First-principles data

- amorphous SiO2 surface carrying 4.1 × 10¹⁴ OH/cm², band of the Si-O stretch of O bonded to Ru and Si (the higher in wavenumber of 2 such; one mode per cell) at the reacting site after the step O-H* + O-Ru(C5H5)* → (O)2Ru* + CpH (earlier: RuCp2 binds at O-H and loses Cp as CpH), 1.5 nm² cell: r2SCAN+rVV10 (remark: not checked against measurements; one small patch, and a learned potential made the glass; the product may have lower forms) out-of-plane IR intensity per cell 160 km/mol
- otherwise H-saturated Si(110) surface, band of the bend of GeH bonded to Ge and two Si (mixed with the wag of AsH2 bonded to Ge; 2 modes per cell) at the reacting site after the step AsH3(g) → AsH2* + H* (at two bonded surface atoms (bare Ge and bare Ge)), 1.3 nm² cell: PBEsol (remark: not checked against measurements; the product may have lower forms; rough, from few k-points) IR band intensity per simulation cell (sum over both field directions parallel to the surface) 380 km/mol